Calculated properties

We ran HSE06 ΔSCF on a Si atom (bonded to 1 H at 1.74 Å and 4 C at 1.89 to 1.95 Å; bonded to the added H; 4.7 Å into the 4H-SiC from the interface) at interstitial H (charge -1; 5.5 Å into the 4H-SiC from the interface) in a stack of SiO2/4H-SiC(1-100) interface (remark: atoms' shifts narrowly missed their lab check; one small model of the interface; the frozen core made Si's shifts 12% too large in test molecules) and found that its core-level Si 2p binding-energy shift (relative to the mean line inside the 4H-SiC without the defect) is -0.66 eV.

We ran r²SCAN ΔSCF on HSE06 geometries on a Si atom (bonded to 1 F at 1.61 Å, 2 Si at 2.34 to 2.35 Å and 1 Ge at 2.35 Å; bonded to the added F; 0.9 Å into the Si0.75Ge0.25 from the interface) at a Si dangling bond (backed by two Si and one Ge) with added F (charge 0; 0.3 Å into the Si0.75Ge0.25 from the interface) in a stack of SiO2 on Si0.75Ge0.25(110) strained to Si (remark: atoms' shifts narrowly missed their lab check; one small model of the interface; the frozen core made Si's shifts 12% too large in test molecules) and found that its core-level Si 2p binding-energy shift (relative to the mean line inside the Si0.75Ge0.25 without the defect) is 0.79 eV.

When Be on B's site next to Si on B's site in h-BN (P63/mmc) (at the measured lattice, charge 0, atom: Si with 4 N at 1.62 to 2.01 Å, part of the defect) is calculated with r²SCAN ΔSCF (remark: such values missed their lab check; the frozen core may make Si's shifts 10 to 20% too large), the core-level Si 2p binding-energy shift (relative to Si on B's site at charge +1) is -1.24 eV, the initial-state part of the Si 2p shift (relative to Si on B's site at charge +1) is -1.24 eV and the final-state (screening) part of the Si 2p shift (relative to Si on B's site at charge +1) is 0.00 eV.

We ran r²SCAN ΔSCF on HSE06 geometries on a Si atom (bonded to 4 N at 1.66 to 1.85 Å; 2.8 Å from the defect's centre; 4.5 Å into the amorphous Si3N4 from the other interface) at a Si dangling bond (backed by three N) with Sb in place of the Si (charge +1; spin moment 1 μB; 6.7 Å into the amorphous Si3N4 from the interface) in a stack of SiO2 on Si3N4 (remark: atoms' shifts narrowly missed their lab check; one small model of the interface; the mean of any spin-split line; the frozen core made Si's shifts 12% too large in test molecules) and found that its core-level Si 2p binding-energy shift (relative to the mean line inside the amorphous Si3N4 without the defect) is 0.32 eV.

When the (Si_La–Ge_La) defect complex in hexagonal lanthanum sesquioxide (charge 0, atom: Si with 4 O at 1.64 to 1.67 Å, part of the defect) is calculated with r²SCAN ΔSCF (remark: such values missed their lab check; the frozen core may make Si's shifts 10 to 20% too large), the core-level Si 2p binding-energy shift (relative to Si on La's site at charge +1) is -0.36 eV, the initial-state part of the Si 2p shift (relative to Si on La's site at charge +1) is -0.34 eV and the final-state (screening) part of the Si 2p shift (relative to Si on La's site at charge +1) is -0.02 eV.

When a Si atom (bonded to 4 O at 1.60 to 1.80 Å; 3.3 Å from the defect's centre; 1.6 Å into the amorphous SiO2 from the interface) at an O vacancy with added H (charge +3; 0.3 Å into the amorphous InGaZnO4 from the interface) in a stack of simulation model 2 of a non-crystalline SiO2 layer over non-crystalline InGaZnO4 is calculated with r²SCAN ΔSCF on HSE06 geometries (remark: atoms' shifts narrowly missed their lab check; one small model of the interface; includes a wider rearrangement of the stack; atoms move off their sites; the passivant doesn't stay bonded at the defect; the frozen core made Si's shifts 12% too large in test molecules), the core-level Si 2p binding-energy shift (relative to the same atom without the defect) is 1.54 eV.

When a Si atom (bonded to 1 P at 2.29 Å and 3 Si at 2.36 to 2.44 Å; bonded to the added P; 1.7 Å into the Si from the interface) at a Si dangling bond (backed by three Si) with P in place of the Si (charge 0; 0.7 Å into the Si from the interface) in a stack of Al2O3/Si(001) stack is calculated with PBEsol ΔSCF on HSE06 geometries (remark: atoms' shifts narrowly missed their lab check; one small model of the interface; the frozen core made Si's shifts 12% too large in test molecules), the core-level Si 2p binding-energy shift (relative to the mean line inside the Si without the defect) is 0.42 eV, the initial-state part of the Si 2p shift (relative to the mean line inside the Si without the defect) is 0.41 eV and the final-state (screening) part of the Si 2p shift (relative to the mean line inside the Si without the defect) is 0.01 eV.

We ran PBEsol ΔSCF on HSE06 geometries on a Si atom (bonded to 3 O at 1.63 to 1.64 Å and 1 Si at 2.37 Å; 1.4 Å from the defect's centre; 2.6 Å into the amorphous SiO2 from the interface at the Ga face (0001) of GaN) at an O vacancy (charge 0; 2.5 Å into the amorphous SiO2 from the interface at the Ga face (0001) of GaN) in a stack of polar-oriented GaN with SiO2 overlayers (remark: atoms' shifts narrowly missed their lab check; one small model of the interface; the frozen core made Si's shifts 12% too large in test molecules) and found that its core-level Si 2p binding-energy shift (relative to the same atom without the defect) is -0.52 eV, its initial-state part of the Si 2p shift (relative to the same atom without the defect) is -0.10 eV and its final-state (screening) part of the Si 2p shift (relative to the same atom without the defect) is -0.42 eV.

We ran HSE06 ΔSCF on a Si atom (bonded to 1 H at 1.57 Å, 2 Si at 2.33 to 2.34 Å and 1 Ge at 2.36 Å; bonded to the added H; 8.8 Å into the Si0.5Ge0.5 from the other interface) at interstitial H (charge +1; 8.3 Å into the Si0.5Ge0.5 from the interface) in a stack of SiO2 on Si0.5Ge0.5(001) strained to Si (remark: atoms' shifts narrowly missed their lab check; one small model of the interface; the alloy is an ordered stand-in; the frozen core made Si's shifts 12% too large in test molecules) and found that its core-level Si 2p binding-energy shift (relative to the same atom without the defect) is 0.87 eV.

When a Si atom (bonded to 1 O at 1.69 Å and 3 Si at 2.35 to 2.36 Å; 1.7 Å from the defect's centre; 0.7 Å into the Si from the interface) at a regular Si-Si bond with added F (charge -1; 0.3 Å into the amorphous SiO2 from the interface) in a stack of SiO2/Si(001) stack is calculated with HSE06 ΔSCF (remark: atoms' shifts narrowly missed their lab check; one small model of the interface; the passivant doesn't stay bonded at the defect; the frozen core made Si's shifts 12% too large in test molecules), the core-level Si 2p binding-energy shift (relative to the same atom without the defect) is -0.43 eV.

We ran r²SCAN ΔSCF on HSE06 geometries on a Si atom (bonded to 1 O at 1.62 Å, 2 N at 1.70 to 1.77 Å and 1 S at 2.12 Å; bonded to the added S; 3.6 Å into the amorphous Si4O5N2 from the interface) at an N dangling bond (backed by two Si) with S in place of the N (charge 0; 4.0 Å into the amorphous Si4O5N2 from the interface) in a stack of Si4O5N2 on Si(001) (remark: atoms' shifts narrowly missed their lab check; one small model of the interface; the frozen core made Si's shifts 12% too large in test molecules; includes this model's interface dipole) and found that its core-level Si 2p binding-energy shift (relative to the mean line inside the Si without the defect) is 2.92 eV.

We ran PBEsol ΔSCF on HSE06 geometries on a Si atom (bonded to 4 N at 1.66 to 1.87 Å; 1.8 Å from the defect's centre; 2.9 Å into the amorphous Si3N4 from the interface at the N face (000-1) of Al0.25Ga0.75N) at an N vacancy (charge +1; 2.3 Å into the amorphous Si3N4 from the interface at the N face (000-1) of Al0.25Ga0.75N) in a stack of polar-oriented Al0.25Ga0.75N with Si3N4 overlayers (remark: atoms' shifts narrowly missed their lab check; one small model of the interface; includes a wider rearrangement of the stack; a bond of the stack has broken; a lower structure may be missing; the frozen core made Si's shifts 12% too large in test molecules) and found that its core-level Si 2p binding-energy shift (relative to the mean line inside the amorphous Si3N4 without the defect) is 0.22 eV, its initial-state part of the Si 2p shift (relative to the mean line inside the amorphous Si3N4 without the defect) is 0.19 eV and its final-state (screening) part of the Si 2p shift (relative to the mean line inside the amorphous Si3N4 without the defect) is 0.03 eV.

When a Si atom (bonded to 1 O at 1.67 Å, 1 C at 1.86 Å, 1 Si at 2.32 Å and 1 Ge at 2.33 Å; bonded to the added C; 0.7 Å into the Si0.75Ge0.25 from the Si0.75Ge0.25/SiO2 interface at the channel's upper face) at a Si dangling bond (backed by one Ge, one O and one Si) with added CH3 (charge 0; 0.2 Å into the amorphous SiO2 from the Si0.75Ge0.25/SiO2 interface at the channel's upper face) in a stack of HfO2 with an interfacial layer of SiO2 on Si0.75Ge0.25(001) strained to match silicon is calculated with r²SCAN ΔSCF on HSE06 geometries (remark: atoms' shifts narrowly missed their lab check; one small model of the interface; the alloy is an ordered stand-in; the frozen core made Si's shifts 12% too large in test molecules), the core-level Si 2p binding-energy shift (relative to the same atom without the defect) is -0.06 eV.

When a Si atom (bonded to 4 O at 1.59 to 1.70 Å; 2.7 Å from the defect's centre; 1.6 Å into the amorphous SiO2 from the interface) at an O vacancy with added 2 H (charge +4; 0.3 Å into the amorphous HfO2 from the interface) in a stack of HfO2 on SiO2 (both amorphous) is calculated with r²SCAN ΔSCF on HSE06 geometries (remark: atoms' shifts narrowly missed their lab check; one small model of the interface; includes a wider rearrangement of the stack; an unsure alignment; the passivant doesn't stay bonded at the defect; the frozen core made Si's shifts 12% too large in test molecules), the core-level Si 2p binding-energy shift (relative to the same atom without the defect) is 2.27 eV.

We ran r²SCAN ΔSCF on the (Si_C–O_C) defect complex in 4H-carborundum (4H polytype, charge 0, on the C site with 4 Si at 1.89 Å, atom: Si with 4 Si at 2.17 to 2.21 Å, part of the defect) (remark: such values missed their lab check; the frozen core may make Si's shifts 10 to 20% too large) and found that its core-level Si 2p binding-energy shift (relative to the mean over Si's sites in the perfect crystal) is -2.87 eV, its initial-state part of the Si 2p shift (relative to the mean over Si's sites in the perfect crystal) is -2.52 eV and its final-state (screening) part of the Si 2p shift (relative to the mean over Si's sites in the perfect crystal) is -0.35 eV.

We ran HSE06 ΔSCF on a Si atom (bonded to 4 O at 1.61 to 1.64 Å; 4.3 Å from the defect's centre; 2.5 Å into the amorphous SiO2 from the Si/SiO2 interface at the channel's lower face) at interstitial H (charge -1; 1.8 Å into the amorphous SiO2 from the SiO2/Hf0.5Zr0.5O2 interface nearest the channel's lower face) in a stack of Hf0.5Zr0.5O2 on Si(001) with an interfacial SiO2 layer (remark: atoms' shifts narrowly missed their lab check; one small model of the interface; the frozen core made Si's shifts 12% too large in test molecules; includes this model's interface dipole) and found that its core-level Si 2p binding-energy shift (relative to the mean line inside the Si without the defect) is 2.35 eV.

We ran PBEsol ΔSCF on HSE06 geometries on a Si atom (bonded to 4 N at 1.72 to 1.94 Å; 0.0 Å from the defect's centre; 0.6 Å into the amorphous Si3N4 from the interface at the N face (000-1) of GaN) at a Si dangling bond (backed by three N) (charge +1; 0.6 Å into the amorphous Si3N4 from the interface at the N face (000-1) of GaN) in a stack of Si3N4 on the polar faces of GaN (remark: atoms' shifts narrowly missed their lab check; one small model of the interface; the frozen core made Si's shifts 12% too large in test molecules) and found that its core-level Si 2p binding-energy shift (relative to the mean line inside the amorphous Si3N4 without the defect) is 0.71 eV, its initial-state part of the Si 2p shift (relative to the mean line inside the amorphous Si3N4 without the defect) is 0.91 eV and its final-state (screening) part of the Si 2p shift (relative to the mean line inside the amorphous Si3N4 without the defect) is -0.20 eV.

We ran r²SCAN ΔSCF on Si on In's site next to a vacancy of In in CuAu-I ordered InGaAs2 (P-4m2) (In and Ga in alternate (001) planes (the real alloy is mostly random), charge -2, atom: Si with 4 As at 2.39 to 2.43 Å, part of the defect) (remark: such values missed their lab check; one k-point can split like atoms by about 0.3 eV; the frozen core may make Si's shifts 10 to 20% too large) and found that its core-level Si 2p binding-energy shift (relative to Si on Ga's site at charge +1) is -0.89 eV, its initial-state part of the Si 2p shift (relative to Si on Ga's site at charge +1) is -0.89 eV and its final-state (screening) part of the Si 2p shift (relative to Si on Ga's site at charge +1) is 0.00 eV.

We ran r²SCAN ΔSCF on HSE06 geometries on a Si atom (bonded to 1 O at 1.66 Å, 1 S at 2.13 Å and 2 Si at 2.29 to 2.31 Å; bonded to the added S; 0.8 Å into the Si from the Si/SiO2 interface at the channel's upper face) at a Si dangling bond (backed by two Si and one O) with added SH (charge 0; at the Si/SiO2 interface at the channel's upper face) in a stack of HfO2 on Si(001) with an interfacial SiO2 layer (remark: atoms' shifts narrowly missed their lab check; one small model of the interface; the frozen core made Si's shifts 12% too large in test molecules) and found that its core-level Si 2p binding-energy shift (relative to the mean line inside the Si without the defect) is 1.29 eV.

We ran r²SCAN ΔSCF on a Si atom (bonded to 3 O at 1.61 to 1.67 Å and 1 Si at 2.51 Å; 1.2 Å from the defect's centre; 3.5 Å into the amorphous SiO2 from the electrode's outer plane) at an O vacancy (3.8 Å into the amorphous SiO2 from the electrode's outer plane) in a stack of amorphous SiO2 sandwiched between Ru(0001) electrodes with 1.1 additional O atoms/nm² (remark: atoms' shifts narrowly missed their lab check; one small model of the interface; the frozen core made Si's shifts 12% too large in test molecules) and found that its core-level Si 2p binding-energy shift (relative to the same atom without the defect) is -0.89 eV.

We ran PBEsol ΔSCF on r²SCAN geometries on O on As's site next to Si on Al's site in zinc-blende AlAs (F-43m) (charge 0, atom: Si with 3 As at 2.44 Å, part of the defect) (remark: such values missed their lab check; one k-point can split like atoms by about 0.3 eV; the frozen core may make Si's shifts 10 to 20% too large) and found that its core-level Si 2p binding-energy shift (relative to Si on Al's site at charge +1) is -1.44 eV.

We ran PBEsol ΔSCF on HSE06 geometries on a Si atom (bonded to 3 Si at 2.35 to 2.63 Å and 1 Ge at 2.40 Å; 2.1 Å from the defect's centre; 2.1 Å into the Si0.5Ge0.5 from the interface) at a Ge vacancy (charge -2; 3.5 Å into the Si0.5Ge0.5 from the interface) in a stack of Si0.5Ge0.5 biaxially strained to match the underlying Si(001) substrate (remark: atoms' shifts narrowly missed their lab check; one small model of the interface; the frozen core made Si's shifts 12% too large in test molecules) and found that its core-level Si 2p binding-energy shift (relative to the mean line inside the Si0.5Ge0.5 without the defect) is -0.59 eV, its initial-state part of the Si 2p shift (relative to the mean line inside the Si0.5Ge0.5 without the defect) is -0.41 eV and its final-state (screening) part of the Si 2p shift (relative to the mean line inside the Si0.5Ge0.5 without the defect) is -0.18 eV.

We ran PBEsol ΔSCF on r²SCAN geometries on the (Si_Al–Mg_Al) defect complex in rhombohedral lanthanum aluminium oxide (charge 0, atom: Si with 6 O at 1.75 to 1.83 Å, part of the defect) (remark: such values missed their lab check; the frozen core may make Si's shifts 10 to 20% too large) and found that its core-level Si 2p binding-energy shift (relative to Si on Al's site at charge +1) is -0.20 eV.